{"formula": "rhombohedral In3GaBSb5", "sg": "R3m", "case": "-3% uniaxial strain along [0001], other dimensions held", "xc": "r²SCAN", "mean nearest-neighbour (NN) spacing [Å]": 2.605, "shortest center-to-vertex distance in the In coordination polyhedron [Å]": 2.742, "longest In–X distance (X = first-shell neighbor) [Å]": 2.773}
{"formula": "rhombohedral Zn2AlBiO6", "sg": "R3", "xc": "HSE06", "calculated band gap [eV]": 2.12}
{"formula": "trigonal Ba2PbTe3", "sg": "P-3m1", "xc": "r²SCAN", "formation enthalpy [eV per atom]": -1.56}
{"formula": "NaCaInF6", "sg": "P3", "xc": "PET-MAD-S 1.6 (machine-learned potential)", "lowest q = 0 optical phonon frequency ν_opt (minus sign if imaginary) [1/cm]": 72.67}
{"formula": "monoclinic La2Mn2CSi2", "sg": "C2/m", "xc": "r²SCAN", "unit cell dimension a [Å]": 11.15, "cell parameter along the b axis [Å]": 4.049, "lattice parameter c [Å]": 7.242, "D_calc [g cm⁻³]": 5.929, "mean nearest-neighbour (NN) spacing [Å]": 2.212, "conventional unit-cell parameter β [degrees]": 128.7}
{"formula": "tetragonal PbCd4Se5", "sg": "I-4", "xc": "PET-OMAD-S (machine-learned potential)", "mean atomic volume [Å^3/atom]": 30.0}
{"formula": "hexagonal InBi", "sg": "P63/mmc", "xc": "PBEsol", "density of electronic states g(E) within roughly 0.2 eV on either side of the Fermi level [states/eV per atom]": 0.555, "mean carrier speed at the Fermi energy [10⁵ m/s]": 8.440}
{"formula": "Ti3SiB", "sg": "Cmcm", "case": "at 6 GPa", "xc": "HSEsol", "mean atomic volume [Å^3/atom]": 13.2}
{"formula": "triclinic ordered Ta1.5Nb0.5Ru", "sg": "P-1", "xc": "PBEsol", "bulk modulus [GPa]": 241}
{"formula": "rhombohedral ordered YP0.8Sb0.2", "sg": "R-3m", "xc": "HSE06", "calculated band gap [eV]": 0.00}
{"formula": "tetragonal V3Cr5", "sg": "P4/mmm", "case": "+2% biaxial strain in the (110) plane", "xc": "optB86b-vdW", "density of electronic states g(E) within roughly 0.2 eV on either side of the Fermi level [states/eV per atom]": 0.632}
{"formula": "anosovite-type Ta3N5", "case": "+1.5% uniaxial strain along [001]", "xc": "r²SCAN", "electron effective mass [m₀]": 0.44}
{"formula": "MgFePd6", "sg": "P4/mmm", "case": "+1% biaxial strain in the (001) plane", "xc": "PET-OMat-S (machine-learned potential)", "mean atomic volume [Å^3/atom]": 15.2}
{"formula": "rhombohedral MgCdC2O6", "sg": "R-3", "case": "on the lattice of MgFeC2O6", "xc": "r²SCAN", "bulk modulus [GPa]": 174}
{"formula": "B1 NaCl", "case": "+2.25% biaxial strain in the (110) plane, other dimensions held", "xc": "PBEsol", "mean nearest-neighbour (NN) spacing [Å]": 2.837, "shortest center-to-vertex distance in the Na coordination polyhedron [Å]": 2.837, "longest Na–X distance (X = first-shell neighbor) [Å]": 2.868}
{"formula": "Ti2PtCuAl2", "sg": "P-6m2", "xc": "HSE06", "density of electronic states g(E) within roughly 0.2 eV on either side of the Fermi level [states/eV per atom]": 0.560}